Calculated properties

Compound & Symmetry & Theory & Result & measured \\
\hline
tetragonal USnP$_{2}$ (uranium tin phosphide) & No. 129 & PBE & density 7.76 g/cm³; energy above competing phases 246 meV/atom; cohesive energy 4.48 eV/atom; states at Fermi level 1.69 per eV per atom & - \\
tetragonal Sc-Mg-Pd-Cu compound ScMgPdCu & No. 129 & r2SCAN & density 5.98 g/cm³; energy above competing phases 34 meV/atom; cohesive energy 3.93 eV/atom; states at Fermi level 0.49 per eV per atom & - \\
TmBO3 & Ama2 & r2SCAN & density 6.68 g/cm³; energy above competing phases 86 meV/atom & - \\
orthorhombic Tb$_{3}$GaO$_{6}$ (terbium gallium oxide) & No. 36 & r2SCAN & density 7.95 g/cm³; energy above competing phases -7 meV/atom & - \\
orthorhombic Li$_{2}$CoGeO$_{4}$ & No. 31 & r²SCAN+U & density 4.04 g/cm³; energy above competing phases -28 meV/atom & - \\
tetragonal HgZnGeS$_{4}$ & No. 82 & PBEsol & density 4.91 g/cm³ & - \\
monoclinic ZrBrCl & No. 11 & r²SCAN+rVV10 & density 4.63 g/cm³; cohesive energy 4.67 eV/atom & - \\
Nb$_{4}$AlC$_{3}$ MAX phase & - & r2SCAN & density 6.95 g/cm³; energy above competing phases 10 meV/atom; cohesive energy 7.17 eV/atom; states at Fermi level 0.28 per eV per atom & density 6.98 g/cm³ \\
tetragonal Cs$_{5}$CuSe$_{3}$ (cesium copper selenide) & No. 140 & PBE & density 3.89 g/cm³; cohesive energy 2.59 eV/atom & - \\
rhombohedral CsSiCl$_{3}$ & No. 160 & r2SCAN & density 2.69 g/cm³; energy above competing phases 167 meV/atom; cohesive energy 3.31 eV/atom & - \\
TlSeO3F & P-1 & r²SCAN+rVV10 & density 5.75 g/cm³; energy above competing phases 66 meV/atom; cohesive energy 3.47 eV/atom & - \\
tetragonal NaAlS$_{2}$ (sodium aluminum sulfide) & No. 140 & r²SCAN+rVV10 & density 2.42 g/cm³; energy above competing phases 31 meV/atom; cohesive energy 4.14 eV/atom & - \\
rhombohedral BiSnI$_{2}$ (bismuth tin iodide) & No. 166 & r²SCAN+rVV10 & density 6.09 g/cm³; energy above competing phases 16 meV/atom; cohesive energy 2.61 eV/atom; states at Fermi level 0.01 per eV per atom & - \\
tetragonal AgZnMo$_{2}$F$_{16}$ (silver zinc molybdenum fluoride) & No. 87 & r²SCAN+U & density 3.04 g/cm³; energy above competing phases 82 meV/atom; states at Fermi level 0.26 per eV per atom & - \\
Sr7Pd & I4/m & r2SCAN & density 3.13 g/cm³; cohesive energy 2.21 eV/atom; states at Fermi level 0.78 per eV per atom & - \\
SrV3S6 & C2/m & r2SCAN & density 3.34 g/cm³; energy above competing phases 12 meV/atom; cohesive energy 4.77 eV/atom & - \\
monoclinic C$_{4}$Cl$_{6}$ & No. 5 & r²SCAN+rVV10 & density 1.86 g/cm³; energy above competing phases 167 meV/atom; cohesive energy 3.94 eV/atom & - \\
Li3CaF5 & Immm & r2SCAN & density 2.76 g/cm³; energy above competing phases 61 meV/atom; cohesive energy 4.71 eV/atom & - \\
orthorhombic CsMn$_{2}$F$_{6}$ (cesium manganese fluoride) & No. 74 & r²SCAN+U & density 3.97 g/cm³; energy above competing phases -11 meV/atom & - \\
zincblende manganese(II) selenide & No. 216 & r²SCAN+rVV10 & density 4.53 g/cm³; energy above competing phases 24 meV/atom; cohesive energy 3.99 eV/atom & MnSe (Fm-3m): cohesive energy 680 kJ/mol (heats of formation); MnSe (α, NaCl type, Fm-3m): density 5.47 g/cm³ (X-ray lattice constant) \\
orthorhombic Re-Ni-Ru compound Re$_{2}$NiRu & No. 63 & r2SCAN & density 16.66 g/cm³; energy above competing phases 18 meV/atom; cohesive energy 6.59 eV/atom; states at Fermi level 0.63 per eV per atom & - \\
triclinic Li$_{4}$Zr$_{2}$Br$_{9}$Cl$_{3}$ & No. 1 & r2SCAN & density 3.50 g/cm³; energy above competing phases 7 meV/atom; cohesive energy 3.65 eV/atom & - \\
CsRbK4O3 & Ama2 & r2SCAN & density 3.44 g/cm³; energy above competing phases 21 meV/atom; cohesive energy 2.60 eV/atom & - \\
tetragonal LaPd$_{2}$Sb$_{2}$ (lanthanum palladium antimonide) & No. 129 & r2SCAN & density 8.61 g/cm³; energy above competing phases -18 meV/atom; cohesive energy 4.40 eV/atom; states at Fermi level 0.35 per eV per atom & - \\
hexagonal K$_{3}$Ta$_{3}$O$_{6}$(BO$_{3}$)$_{2}$ & No. 189 & r2SCAN & density 5.54 g/cm³; energy above competing phases -16 meV/atom; cohesive energy 6.51 eV/atom & density 5.61 g/cm³ (single crystal, measured density) \\
cubic Rb-Sr-Hg-Bi compound RbSrHgBi & No. 216 & r2SCAN & density 6.64 g/cm³; energy above competing phases 46 meV/atom; cohesive energy 1.98 eV/atom & - \\
cubic Co$_{2}$ZrSb (cobalt zirconium antimonide) & No. 225 & r2SCAN & density 8.86 g/cm³; energy above competing phases 296 meV/atom; cohesive energy 4.70 eV/atom; states at Fermi level 0.33 per eV per atom & - \\
La4Si2Bi & I-42d & r2SCAN & density 6.30 g/cm³; energy above competing phases 20 meV/atom; cohesive energy 4.78 eV/atom; states at Fermi level 0.83 per eV per atom & - \\
tetragonal Pd-Cu-Sn compound PdCuSn & No. 129 & r2SCAN & density 9.57 g/cm³; energy above competing phases 119 meV/atom; cohesive energy 3.97 eV/atom; states at Fermi level 0.41 per eV per atom & - \\
orthorhombic U-Os-Ir compound U$_{2}$Os$_{2}$Ir & No. 63 & r2SCAN & density 20.08 g/cm³; energy above competing phases 179 meV/atom; cohesive energy 7.05 eV/atom; states at Fermi level 0.82 per eV per atom & - \\
tetragonal Lu-Fe-Co compound LuFe$_{8}$Co$_{4}$ & No. 139 & PBE & density 8.68 g/cm³; energy above competing phases 26 meV/atom; cohesive energy 4.96 eV/atom; states at Fermi level 0.88 per eV per atom & - \\
tetragonal Ba$_{2}$EuCu$_{3}$O$_{6}$ & - & r2SCAN & density 6.63 g/cm³; energy above competing phases -31 meV/atom; cohesive energy 4.91 eV/atom; states at Fermi level 0.52 per eV per atom & - \\